Calculated properties

crystal, space group, method, r²SCAN bandgap before the G₀W₀ correction [eV]
Br8K2Sr3, C2/m, derived from DFT (r2SCAN), 5.22